Compound & Symmetry & System & Functional & Ionisation energy [eV] \\
\hline
Mg3HgSTe3 (11-20) surface & P3m1, trigonal & 6.7-Å-thick slab & PBEsol & 5.50 \\
rubidium lithium fluoride RbLiF2 & C2/c, monoclinic & (001)-oriented surface, 11.6-Å-thick slab & HSE06@PBE & 7.82 \\